{"compound": "ScNbSi", "space_group": "I4/mmm, tetragonal", "system": "(100) slab, 5.7 Å film", "method": "HISS", "calculated band gap [eV]": 0.00}
{"compound": "Fe2Si3Ge5As3P5", "space_group": "P1", "method": "GGA-PBEsol", "remark": "doubtful", "hole mass (harmonic mean over directions) [m_e]": 1.961}